First-principles data

r2SCAN run on Ba2Cu2SSe2 [No. 12] finished: mean distance from Se to its 3 nearest neighbours = 2.545 Å
PET-OMat-S (machine-learned potential) run on W3Cu2Al3 [No. 156] (remark: without LO-TO splitting) finished: highest zone-center phonon frequency = 353 cm⁻¹
MACE-MPA-0 (machine-learned potential) run on Ti6Si2C [No. 189] finished: lowest optical phonon at the zone centre (negative if imaginary) = 120.6 cm⁻¹
PBEsol run on ordered AlP0.6As0.4 [No. 44] finished: formation energy = -0.52 eV per atom
N12-SX run on Al5N2P3 [No. 160], on the lattice of Ga5N2P3 finished: calculated band gap = 0.99 eV
HSE06 run on ordered In0.2Al0.8Sb0.6As0.4 [No. 160] finished: calculated band gap = 1.10 eV
r²SCAN+D3(BJ) run on Ga3Al3Te2SeS3 [No. 157] finished: density = 3.959 g/cm³, mean distance to the nearest neighbour = 2.427 Å, lattice constant a = 6.547 Å, lattice constant c = 8.142 Å, mean distance from Te to its 3 nearest neighbours = 2.610 Å, mean distance from Se to its 3 nearest neighbours = 2.426 Å
WC run on TiNbAl4 [No. 216] finished: volume = 15.7 Å³ per atom
r2SCAN run on NiCuGa [Amm2] finished: density of states within about 0.2 eV of the Fermi level = 0.364 states/eV per atom
PET-MAD-S 1.6 (machine-learned potential) run on SnGe6Si [P3m1], at 0.5 GPa (remark: without LO-TO splitting) finished: highest zone-center phonon frequency = 369 cm⁻¹
r2SCAN run on ordered Ga0.5Al0.5N [No. 156], -2.4% biaxial strain in the (10-10) plane finished: energy relative to the unstrained cell = 17.41 meV/atom, mean in-plane stress, positive in tension = -10.64 GPa
PBEsol run on bct elemental silicon [No. 139], at 2 GPa finished: lowest optical phonon at the zone centre (negative if imaginary) = 126.5 cm⁻¹